elementary step CH2NC* + * → CH2* + CN* on Si-terminated NiSi2(111); rev-vdW-DF2; N-C distance in the transition state (breaking bond) 2.18 Å; magnitude of the transition state's imaginary frequency (rigid slab) 326 cm-1; net Bader charge on the adsorbate in the transition state -1.39 e; zero-point correction to the forward barrier -0.10 eV
the reaction CNCNC* → CNC* + CN* on Ni(111); rev-vdW-DF2; N-C distance in the transition state (breaking bond) 1.96 Å; magnitude of the transition state's imaginary frequency (rigid slab) 313 cm-1; net Bader charge on the adsorbate in the transition state -1.25 e; zero-point correction to the forward barrier -0.06 eV
CHNC* → CH* + CN* over Ni-terminated δ-Ni2Si (100) (b < a < c); rev-vdW-DF2; N-C distance in the transition state (breaking bond) 1.90 Å; magnitude of the transition state's imaginary frequency (rigid slab) 426 cm-1; net Bader charge on the adsorbate in the transition state -1.29 e; zero-point correction to the forward barrier -0.04 eV
CH2C(O)CHN(CH2)CH2O* dissociation into CH2NCHC(CH2)O* and HCHO* on Cu(111); rev-vdW-DF2; N-C distance in the transition state (breaking bond) 1.95 Å; magnitude of the transition state's imaginary frequency (rigid slab) 157 cm-1; net Bader charge on the adsorbate in the transition state -0.95 e; zero-point correction to the forward barrier -0.09 eV
elementary step CH2NC* → CH2* + CN* on the Mo/N termination of β-Mo2N(001); rev-vdW-DF2; N-C distance in the transition state (breaking bond) 2.22 Å; magnitude of the transition state's imaginary frequency (rigid slab) 268 cm-1; net Bader charge on the adsorbate in the transition state -1.41 e; zero-point correction to the forward barrier -0.12 eV